We ran rev-vdW-DF2 on H stripping from AlH₃(N(CH₃)₃)* to AlH₂(N(CH₃)₃)* + H* on Ir(111) precovered with 6.8 Cl per nm² (1.03 nm² cell) (remark: this method missed its lab check on clean surfaces' barriers; the saddle has no imaginary mode on a rigid slab; the clean surface's value is doubtful) and found that its transition-state energy relative to that on the clean surface, both referenced to the gas phase is -0.21 eV.